Computed values

compound & symmetry & case & functional & remark & log10 of the sulfur solubility (atoms per host atom) at 100 °C & log10 of the sulfur solubility (atoms per host atom) at 400 °C & log10 of the sulfur solubility (atoms per host atom) at 800 °C \\
\hline
IrO$_2$ & P4$_2$/mnm & $\mathrm{S_{i}}$, host O forced off its site and replaced there by S, exposed to 1 bar H$_2$S + 1 bar H$_2$, compound formation suppressed & PBEsol on rescaled r2SCAN geometries & not checked against measurements & -60.7 & -35.0 & -23.0 \\
IrSi & Pnma & $\mathrm{S_{i}}$, p(H$_2$S) = p(H$_2$) = 1 bar, assuming no compound formation & r2SCAN & not checked against measurements & -44.8 & -26.3 & -17.6 \\
ZrSi$_2$ & Cmcm & $\mathrm{S_{i}}$, S kicks out one Si and occupies its site, S$_2$ partial pressure of 1 bar, neglecting compound formation & PBEsol on rescaled r2SCAN geometries & not checked against measurements & -36.0 & -21.9 & -15.3 \\